Calculations on V(OH)Cl [R3m] with r²SCAN+U+rVV10 yield a formation energy of -1.57 eV/atom. Calculations on Sr₂PtAgN [P4/mmm] with r2SCAN yield a wavelength (dip in reflectance) of 580 nm and a reflectance (dip in reflectance) of 41 %. With r²SCAN+U+rVV10, we obtain for Rb₂MnBr₃Cl [Ama2] a formation energy of -1.75 eV/atom. Calculations on NbMn₄Al [F-43m] with r2SCAN yield a mean spins with what they induce (Mn) of 1.96 μB.